We ran r2SCAN on Ni-site Cu in amorphous Ni₅₀Ta₅₀ (mean over sites) (remark: not checked against measurements; a learned potential made the glass; only 2 sites gave a value; sites were chosen for an easy hop of the host's atom) and found that its binding energy to a neighboring Ni vacancy (positive = attractive) is -0.09 eV and its jump barrier into an adjacent nickel vacancy is 1.47 eV.
We ran r2SCAN on Ni-site Al in amorphous Ni₆₀Nb₄₀ (mean over sites) (remark: not checked against measurements; a learned potential made the glass; only 1 site gave a value; sites were chosen for an easy hop of the host's atom) and found that its binding energy to a neighboring Ni vacancy (positive = attractive) is 0.01 eV and its jump barrier into an adjacent nickel vacancy is 0.10 eV.
We ran RPBE on r2SCAN geometries on Ni-site Cu in amorphous Ni₅₀Zr₅₀ (mean over sites) (remark: not checked against measurements; a learned potential made the glass; only 1 site gave a value; sites were chosen for an easy hop of the host's atom) and found that its binding energy to a neighboring Ni vacancy (positive = attractive) is -0.02 eV and its jump barrier into an adjacent nickel vacancy is 0.53 eV.
When Cu on Ni's site in amorphous Ni60Nb40 (mean over sites) is calculated with PBEsol on r2SCAN geometries (remark: not checked against measurements; a learned potential made the glass; only 2 sites gave a value; sites were chosen for an easy hop of the host's atom), the binding energy to a neighboring Ni vacancy (positive = attractive) is 0.04 eV and the jump barrier into an adjacent nickel vacancy is 0.20 eV.